Sc₃MnAl₃Si₂ (space group #157), neutral silicon on the aluminum site (SiAl), 27-site supercell; PBEsol+DMFT (remark: not the ground state); largest persistent d-electron local moment in the paramagnet: 1.896 Bohr magnetons; max. instantaneous d moment: 2.559 Bohr magnetons
Ti₄Co₃Pd (space group #12); PBEsol+DMFT; largest persistent d-electron local moment in the paramagnet: 0.401 Bohr magnetons; max. instantaneous d moment: 1.640 Bohr magnetons; quasiparticle mass renormalization: 1.482
Mg₂ZrFeRh₄ (space group #123), indium replacing magnesium (InMg) (site 2 of 2), 1-in-8 replacement; PBEsol+DMFT; largest persistent d-electron local moment in the paramagnet: 3.010 Bohr magnetons; max. instantaneous d moment: 3.130 Bohr magnetons
Cr₄BC (space group #43); PBEsol+DMFT; largest persistent d-electron local moment in the paramagnet: 0.204 Bohr magnetons; max. instantaneous d moment: 1.901 Bohr magnetons; quasiparticle mass renormalization: 1.243
dolerophanite (Cu₂SO₅); PBEsol+DMFT; largest persistent d-electron local moment in the paramagnet: 0.915 Bohr magnetons; max. instantaneous d moment: 0.962 Bohr magnetons
FeRhPd (space group #129), (110) face, 3.8 Å thin film; PBEsol+DMFT; largest persistent d-electron local moment in the paramagnet: 2.919 Bohr magnetons; max. instantaneous d moment: 3.051 Bohr magnetons
M-YTaO4 (space group C2/c), Cu substituting for Ta, 25% Cu; PBEsol+DMFT; largest persistent d-electron local moment in the paramagnet: 0.025 Bohr magnetons; max. instantaneous d moment: 0.858 Bohr magnetons
cubic perovskite BaNbO₃; PBEsol+DMFT; largest persistent d-electron local moment in the paramagnet: 0.202 Bohr magnetons; max. instantaneous d moment: 1.488 Bohr magnetons
MnVP2O8F2 (space group P-1), neutral P vacancy, 28-atom cell; PBEsol+DMFT; largest persistent d-electron local moment in the paramagnet: 2.119 Bohr magnetons; max. instantaneous d moment: 2.527 Bohr magnetons
Ti₃Ir₄In (space group #123), mercury replacing indium (HgIn), 1-in-4 replacement; PBEsol+DMFT; largest persistent d-electron local moment in the paramagnet: 0.097 Bohr magnetons; max. instantaneous d moment: 1.563 Bohr magnetons
half-Heusler ScNiBi; PBEsol+DMFT; largest persistent d-electron local moment in the paramagnet: 0.020 Bohr magnetons; max. instantaneous d moment: 0.941 Bohr magnetons
MnFeCo₂ (space group #123); PBEsol+DMFT; largest persistent d-electron local moment in the paramagnet: 3.325 Bohr magnetons; max. instantaneous d moment: 3.534 Bohr magnetons